Q: What does MACE-MPA-0 (machine-learned potential) give for a neutral Ta-on-Zn antisite (site 1 of 2) in Zn3Ta2O8 (C2/c) (26-atom cell, from the pure elements)?
A: The energy of formation is 1.18 eV.